| crystal | system | theory | remark | result |
|---|---|---|---|---|
| amorphous In-Ga-Zn oxide (In:Ga:Zn = 2:3:1) | O atom (neighbours Ga at 1.88 Å (which has 5 O), Zn at 1.97 Å (4 O), Zn at 2.01 Å (4 O), Ga at 2.06 Å (5 O)), defect-free, quenched sample 5, 1 eV broadening, energy scale calibrated to ZnO's measured peak | LAK with a full core hole on r2SCAN geometries | such values missed their lab check; a learned potential made the glass | onset of the O K-edge absorption (where the cross-section reaches 0.25 Mb) 532.70 eV; centroid of the O K-edge absorption (over 528 to 548 eV) 539.07 eV; peak energy of the O K-edge absorption (1st of 4 peaks) 534.6 eV; peak energy of the O K-edge absorption (2nd of 4 peaks) 536.9 eV; peak energy of the O K-edge absorption (3rd of 4 peaks) 540.9 eV; peak energy of the O K-edge absorption (4th of 4 peaks) 546.1 eV |
| amorphous Ga-Zn-O with Ga:Zn = 5:1 | O atom (neighbours Ga at 1.86 Å (which has 5 O), Ga at 1.87 Å (5 O), Ga at 2.06 Å (5 O), Zn at 2.43 Å (5 O)), defect-free, quenched sample 5, 1 eV broadening, energy scale calibrated to ZnO's measured peak | r2SCAN with half a core hole | such values missed their lab check; a learned potential made the glass | onset of the O K-edge absorption (where the cross-section reaches 0.25 Mb) 532.48 eV; centroid of the O K-edge absorption (over 528 to 548 eV) 539.36 eV; peak energy of the O K-edge absorption (1st of 3 peaks) 534.1 eV; peak energy of the O K-edge absorption (2nd of 3 peaks) 536.7 eV; peak energy of the O K-edge absorption (3rd of 3 peaks) 541.5 eV |
| amorphous In-Ga-Zn oxide (In:Ga:Zn = 2:2:1) | O atom (neighbours Ga at 1.86 Å (which has 4 O), Zn at 1.95 Å (4 O), Zn at 1.97 Å (4 O)), defect-free, quenched sample 5, 1 eV broadening, energy scale calibrated to ZnO's measured peak | r2SCAN with a full core hole | such values missed their lab check; a learned potential made the glass | onset of the O K-edge absorption (where the cross-section reaches 0.25 Mb) 532.32 eV; centroid of the O K-edge absorption (over 528 to 548 eV) 538.45 eV; peak energy of the O K-edge absorption (1st of 2 peaks) 535.5 eV; peak energy of the O K-edge absorption (2nd of 2 peaks) 538.9 eV |
| amorphous In-Ga-Zn oxide (In:Ga:Zn = 3:1:2) | O atom (neighbours Zn at 1.91 Å (which has 4 O), In at 2.04 Å (5 O), In at 2.11 Å (5 O)), defect-free, quenched sample 5, 1 eV broadening, energy scale calibrated to ZnO's measured peak | r2SCAN with a full core hole | such values missed their lab check; a learned potential made the glass | onset of the O K-edge absorption (where the cross-section reaches 0.25 Mb) 531.45 eV; centroid of the O K-edge absorption (over 528 to 548 eV) 538.55 eV; peak energy of the O K-edge absorption (1st of 3 peaks) 533.0 eV; peak energy of the O K-edge absorption (2nd of 3 peaks) 537.5 eV; peak energy of the O K-edge absorption (3rd of 3 peaks) 543.1 eV |